CuZn11Ca2Ge4 in I4/mmm, No. 139
functional: N12
remark: doubtful: it includes the strain energy of another functional's geometry
CaCu6Ge2–CaZn6Ge2 mixing energy (P4/mmm endmembers as reference): -15.68 meV per atom